First-principles data

According to DFT (PBEsol), a thin (100)-oriented layer of Co2Ge (≈7 Å thick, Co → Ir substitution at the outermost Co sites) has a density of states within about 0.2 eV of the Fermi level of 1.263 states/eV per atom, a spin polarisation near the Fermi level of -53.42 % and a largest spin moment on one atom of 1.420 μB.
According to rMS-RPBEl, the (100) facet of Lu2Au2In in P4/mbm, No. 127 (t_film = 11.6 Å) has a density of states within about 0.2 eV of the Fermi level of 0.776 states/eV per atom.
According to HSE06 hybrid DFT, the (11-20) surface of TaNb2C2 in R-3m (9.4 Å film) has a density of states within about 0.2 eV of the Fermi level of 0.478 states/eV per atom.
At the DFT (PBEsol) level, the (110) surface of NbMnCoGa in F-43m (8.3 Å film) shows a density of states within about 0.2 eV of the Fermi level of 0.763 states/eV per atom, a spin polarisation near the Fermi level of -27.08 % and a largest spin moment on one atom of 3.116 μB.
According to HSE06 hybrid DFT, the (100) facet of BaPtGa in P4/nmm, No. 129 (t_film = 11.6 Å) has a density of states within about 0.2 eV of the Fermi level of 0.559 states/eV per atom.
According to HSE06 hybrid DFT, the (110) surface of W2MoGe2Si4 in I4mm (4.6 Å film) has a density of states within about 0.2 eV of the Fermi level of 0.486 states/eV per atom.
At the r2SCAN+SOC level, the (100) facet of Pt5Cu2Ga in Pbam, No. 55 (t_film = 8.1 Å) shows a density of states within about 0.2 eV of the Fermi level of 0.812 states/eV per atom.
At the DFT (PBEsol) level, the (010) facet of Pd5Te in C2/m, No. 12 (t_film = 7.9 Å) shows a density of states within about 0.2 eV of the Fermi level of 0.720 states/eV per atom.
According to r2SCAN+rVV10, the (110) facet of TaNb2W8 in C2/m, No. 12 (t_film = 9.3 Å) has a density of states within about 0.2 eV of the Fermi level of 0.784 states/eV per atom.
At the r2SCAN+SOC level, the (100) facet of CaRuIrSi2 in I-4m2, No. 119 (t_film = 6.2 Å) shows a density of states within about 0.2 eV of the Fermi level of 0.584 states/eV per atom.
At the optPBE-vdW level, the (110) facet of SrLa5In4 in P4/mmm, No. 123 (t_film = 5.5 Å) shows a density of states within about 0.2 eV of the Fermi level of 1.191 states/eV per atom.
At the SOGGA level, the (010) facet of Au5Cu in Cmmm, No. 65 (t_film = 12.2 Å) (remark: doubtful) shows a density of states within about 0.2 eV of the Fermi level of 0.271 states/eV per atom.